HISS gives rhombohedral Mg3Zr2 [#166] (biaxial ε∥ = +3%, (0001) plane) a density of electronic states g(E) within roughly 0.2 eV on either side of the Fermi level of 0.361 states/eV per atom, an energy difference ΔE with respect to the unstrained lattice of 19.91 meV/atom and an average in-plane stress (tensile positive) of 4.247 GPa.
HSE06 predicts that NbWTiC3 [P3m1] has a density of electronic states g(E) within roughly 0.2 eV on either side of the Fermi level of 0.316 states/eV per atom, a GH of 71.83 GPa, a Young's modulus (Voigt–Reuss–Hill average) of 194.8 GPa, a c11 of 317.9 GPa, a c12 of 181.1 GPa and a c13 of 172.1 GPa.
r2SCAN+SOC predicts that tetragonal Zr2AlIn [#139] has a density of electronic states g(E) within roughly 0.2 eV on either side of the Fermi level of 0.619 states/eV per atom and an average Fermi velocity of 4.786 10⁵ m/s.
OFR2 predicts that tetragonal Sr2Fe2OSe2F2 [#139] (at 12 gigapascals) has a density of electronic states g(E) within roughly 0.2 eV on either side of the Fermi level of 0.357 states/eV per atom, a spin polarisation of the electronic states near the Fermi level of 49.97 % and a largest on-site spin moment of 3.092 μ_B.
LDA+SOC gives ZrAuCuIn [F-43m] a density of electronic states g(E) within roughly 0.2 eV on either side of the Fermi level of 0.354 states/eV per atom and an average Fermi velocity of 6.382 10⁵ m/s.
r2SCAN gives Sr2LuWO6 [C2/m] (+4.5% shear strain between [100] and [010]) a density of electronic states g(E) within roughly 0.2 eV on either side of the Fermi level of 0.357 states/eV per atom, an energy difference ΔE with respect to the unstrained lattice of 4.185 meV/atom and a shearing stress of 2.418 GPa.
r2SCAN-L predicts that tetragonal Zr2NbRh [#123] has a density of electronic states g(E) within roughly 0.2 eV on either side of the Fermi level of 1.034 states/eV per atom and an average Fermi velocity of 3.422 10⁵ m/s.
MS1 predicts that L12 TiPd3 has a density of electronic states g(E) within roughly 0.2 eV on either side of the Fermi level of 0.384 states/eV per atom and an average Fermi velocity of 2.568 10⁵ m/s.
LDA predicts that hexagonal Ga2Sb [#194] (under uniaxial strain of +2.4% in the [0001] direction) has a density of electronic states g(E) within roughly 0.2 eV on either side of the Fermi level of 0.413 states/eV per atom.
HSE06 gives orthorhombic RuPt5 [#65] a density of electronic states g(E) within roughly 0.2 eV on either side of the Fermi level of 1.079 states/eV per atom, a GH of 84.81 GPa, a Young's modulus (Voigt–Reuss–Hill average) of 231.6 GPa, a Poisson's ratio (Hill) of 0.365, a polycrystalline longitudinal sound velocity of 4.458 km s⁻¹ and a vt (polycrystal) of 2.054 km s⁻¹.
HSE06 predicts that Ti2SiC [P4/mmm] (+0.5% uniaxial strain along [100]) has a density of electronic states g(E) within roughly 0.2 eV on either side of the Fermi level of 0.102 states/eV per atom, an energy difference ΔE with respect to the unstrained lattice of 0.288 meV/atom and a uniaxial stress (tension positive) of 1.413 GPa.
r2SCAN+SOC predicts that tetragonal HfPt2Cu [#139] has a density of electronic states g(E) within roughly 0.2 eV on either side of the Fermi level of 0.354 states/eV per atom and an average Fermi velocity of 5.957 10⁵ m/s.
r2SCAN gives hexagonal Ag3Cu [#194] a density of electronic states g(E) within roughly 0.2 eV on either side of the Fermi level of 0.289 states/eV per atom.
AM05 gives rhombohedral Ti2GaS [#160] a density of electronic states g(E) within roughly 0.2 eV on either side of the Fermi level of 0.771 states/eV per atom and an average Fermi velocity of 2.552 10⁵ m/s.
LDA predicts that tetragonal RhRu2Al3 [#123] has a density of electronic states g(E) within roughly 0.2 eV on either side of the Fermi level of 0.594 states/eV per atom.
r2SCAN gives monoclinic LuSc2S4 [#12] a density of electronic states g(E) within roughly 0.2 eV on either side of the Fermi level of 0.295 states/eV per atom.
AM05 predicts that TiPdPtIn [F-43m] has a density of electronic states g(E) within roughly 0.2 eV on either side of the Fermi level of 0.807 states/eV per atom and an average Fermi velocity of 3.048 10⁵ m/s.
AM05 gives tetragonal Ni2CuGa [#123] (lattice parameters set to Pt2CuGa values) a density of electronic states g(E) within roughly 0.2 eV on either side of the Fermi level of 0.369 states/eV per atom and a largest on-site spin moment of 0.000 μ_B.
HSE12s gives tetragonal HfRhPtIn [#119] a density of electronic states g(E) within roughly 0.2 eV on either side of the Fermi level of 0.124 states/eV per atom.
r2SCAN predicts that trigonal WSi2C3 [#156] has a density of electronic states g(E) within roughly 0.2 eV on either side of the Fermi level of 0.246 states/eV per atom, a ħω_p (directional average) of 2.790 eV, an in-plane Drude plasma frequency of 3.180 eV, a Drude ħω_p (c-axis component) of 1.766 eV, a ⟨ρλ⟩ (orientational average) of 24.22 10⁻¹⁶ Ω m² and a product of resistivity and electron mean free path in the ab plane of 19.04 10⁻¹⁶ Ω m².
LDA gives tetragonal HfTiPd [#129] a density of electronic states g(E) within roughly 0.2 eV on either side of the Fermi level of 0.711 states/eV per atom.
HSE12s predicts that trigonal Nb2C [#162] (lattice parameters set to W2C values) has a density of electronic states g(E) within roughly 0.2 eV on either side of the Fermi level of 0.323 states/eV per atom.
PBEsol predicts that In2Sn [C2/m] (remark: doubtful) has a density of electronic states g(E) within roughly 0.2 eV on either side of the Fermi level of 0.444 states/eV per atom.
HSE06 gives monoclinic Ru2Pt [#15] a density of electronic states g(E) within roughly 0.2 eV on either side of the Fermi level of 0.751 states/eV per atom.
r2SCAN+rVV10 gives SnSe [P3m1] (+1.2% biaxial strain in the (0001) plane) a density of electronic states g(E) within roughly 0.2 eV on either side of the Fermi level of 0.038 states/eV per atom, an energy difference ΔE with respect to the unstrained lattice of 1.469 meV/atom and an average in-plane stress (tensile positive) of 0.640 GPa.
optB88-vdW gives V2Pd [Fmmm] a density of electronic states g(E) within roughly 0.2 eV on either side of the Fermi level of 1.052 states/eV per atom, an average Fermi velocity of 3.115 10⁵ m/s, a ħω_p (directional average) of 5.027 eV and a ⟨ρλ⟩ (orientational average) of 7.528 10⁻¹⁶ Ω m².
r2SCAN predicts that cubic Mg2Sc6O [#225] has a density of electronic states g(E) within roughly 0.2 eV on either side of the Fermi level of 0.936 states/eV per atom.
r2SCAN gives orthorhombic Ca2MgNi2 [#71] a density of electronic states g(E) within roughly 0.2 eV on either side of the Fermi level of 0.470 states/eV per atom.
PBEsol gives hexagonal LaCuSi [#194] (uniaxial ε_[11-20] = -4.5%, ε⊥ = 0) a density of electronic states g(E) within roughly 0.2 eV on either side of the Fermi level of 0.673 states/eV per atom, an energy difference ΔE with respect to the unstrained lattice of 22.89 meV/atom and a uniaxial stress (tension positive) of -7.542 GPa.
r2SCAN predicts that orthorhombic HfNbMo [#74] has a density of electronic states g(E) within roughly 0.2 eV on either side of the Fermi level of 0.974 states/eV per atom, a ħω_p (directional average) of 4.718 eV and a ⟨ρλ⟩ (orientational average) of 10.10 10⁻¹⁶ Ω m².
r2SCAN gives cubic Ca3AuN [#221] (uniaxial ε_[001] = +2.4%, ε⊥ = 0) a density of electronic states g(E) within roughly 0.2 eV on either side of the Fermi level of 0.510 states/eV per atom, an energy difference ΔE with respect to the unstrained lattice of 4.479 meV/atom and a uniaxial stress (tension positive) of 2.545 GPa.
r2SCAN predicts that GeSi3 [R-3] (-0.5% uniaxial strain along [0001]) has a density of electronic states g(E) within roughly 0.2 eV on either side of the Fermi level of 0.073 states/eV per atom, an energy difference ΔE with respect to the unstrained lattice of 0.279 meV/atom and a uniaxial stress (tension positive) of -0.873 GPa.